{"formula": "GaCrGeS5", "sg": "P3m1", "xc": "r²SCAN+rVV10", "remark": "the magnetic order is undecided", "magnetization M [Bohr magnetons per atom]": 0.26}
{"formula": "Ta6Pt", "sg": "R-3m", "xc": "r2SCAN meta-GGA", "magnetization M [Bohr magnetons per atom]": 0.00}